{"formula": "half-Heusler IrTiAs", "xc": "r²SCAN+rVV10", "formation enthalpy [eV atom⁻¹]": -0.9}
{"formula": "LiInGeO4", "sg": "Pnma", "xc": "r²SCAN+rVV10", "formation enthalpy [eV atom⁻¹]": -2.0}
{"formula": "MgCu2-type Al2Sr", "sg": "Fd-3m, #227", "xc": "PBE", "formation enthalpy [eV atom⁻¹]": -0.3}
{"formula": "GaAuBa", "sg": "P2_13, #198", "xc": "r²SCAN", "formation enthalpy [eV atom⁻¹]": -0.7}
{"formula": "ScMg2Al20", "sg": "Amm2", "xc": "r²SCAN", "formation enthalpy [eV atom⁻¹]": -0.1}
{"formula": "PtDyGe2", "sg": "Immm, #71", "xc": "r²SCAN", "formation enthalpy [eV atom⁻¹]": -0.9}
{"formula": "Li2SO4", "sg": "I-42m, #121", "experiment": "Li2SO4 (β, P21/c): formation enthalpy = -343.33 kcal/mol, or -2.1269 eV/atom", "xc": "r²SCAN", "formation enthalpy [eV atom⁻¹]": -2.0}
{"formula": "ordered Ba0.2Sr0.8O", "sg": "C2/m, #12", "xc": "r²SCAN", "formation enthalpy [eV atom⁻¹]": -2.9}
{"formula": "Pt2GeTe", "sg": "P3m1", "xc": "r²SCAN", "formation enthalpy [eV atom⁻¹]": -0.3}
{"formula": "Pt3Sr", "sg": "R-3m, #166", "xc": "r²SCAN", "formation enthalpy [eV atom⁻¹]": -0.8}
{"formula": "CmCrGe3", "sg": "P63/mmc", "xc": "r²SCAN", "formation enthalpy [eV atom⁻¹]": -0.4}
{"formula": "RuScP", "sg": "P-62m, #189", "xc": "r²SCAN", "formation enthalpy [eV atom⁻¹]": -1.3}
{"formula": "PoOCl2", "sg": "P2_1/m, #11", "xc": "r²SCAN+rVV10", "formation enthalpy [eV atom⁻¹]": -1.1}
{"formula": "HfP2S6", "sg": "R3", "xc": "vdW-DF3-opt2", "formation enthalpy [eV atom⁻¹]": -0.7}
{"formula": "HfZr2", "sg": "Cmcm", "xc": "r²SCAN", "formation enthalpy [eV atom⁻¹]": 0.0}
{"formula": "ordered K0.5Li0.5YO2", "sg": "R-3m, #166", "xc": "r²SCAN", "formation enthalpy [eV atom⁻¹]": -3.0}